r2SCAN+rVV10 predicts that Ba₂GaSbS₅ [No. 62] has a calculated minimum direct band gap with spin-orbit coupling of 2.48 eV.